At the r²SCAN level, YbPt5 (P6/mmm) (+1.6% uniaxial strain along [0001]) shows a lattice constant a of 5.293 angstrom, a c-axis lattice parameter of 4.462 angstrom, a density ρ of 17.62 g/cm³, a mean nearest-neighbour (NN) spacing of 2.734 angstrom, a shortest Pt nearest-neighbour distance of 2.646 angstrom and a first-shell Pt bond distance (max.) of 2.704 angstrom.

According to rVV10, MoW$_{2}$NbTe$_{8}$ (P3m1, no. 156) has a formation energy of -0.12 eV atom⁻¹.

At the HSE level, Fe$_{2}$RhOsLa$_{4}$Si$_{8}$ (Cm, no. 8) shows a near-Fermi-level density of states (DOS, window half-width ≈ 0.4 eV) of 0.304 states/eV per atom.

At the HSE level, Au$_{4}$PdCa$_{5}$ (P4/mmm, no. 123) (remark: doubtful: the k-mesh, or the interpolation on it, may be too coarse) shows a near-Fermi-level density of states (DOS, window half-width ≈ 0.2 eV) of 0.454 states/eV per atom.

At the r²SCAN+D3(BJ) level, CdPO$_{2}$F (P2$_{1}$/m, no. 11) shows a formation energy of -1.77 eV atom⁻¹.

According to SevenNet-0 (machine-learned potential), AlCu$_{2}$Pt$_{3}$ (Cmmm, no. 65) has a bulk modulus B of 187 GPa.

According to DD-r²SCANH, C$_{5}$H$_{10}$N$_{2}$O$_{5}$ (C2/c, no. 15) has a theoretical electronic band gap of 9.01 eV.

At the r²SCAN level, Ti5Mo4Al (P4/mmm) shows a near-Fermi-level density of states (DOS, window half-width ≈ 0.2 eV) of 1.297 states/eV per atom.

At the GGA-PBEsol level, RbSeO2F (P21/m) (-0.8% biaxial strain in the (001) plane) (remark: doubtful) shows a directional harmonic mean hole mass ⟨1/m$_{h}$*⟩⁻¹ of 3.555 m₀.

According to mBJ, SnPb$_{3}$S$_{4}$ (Pmn2$_{1}$, no. 31) has a theoretical electronic band gap of 0.92 eV.

At the HSE06+D3 level, TeAsI (C2, no. 5) shows a theoretical electronic band gap of 1.01 eV.

At the r²SCAN+rVV10 level, RhNiCs$_{2}$S$_{4}$ (P2/c, no. 13) (uniaxial [010] strain of -3%) shows a theoretical electronic band gap of 0.00 eV.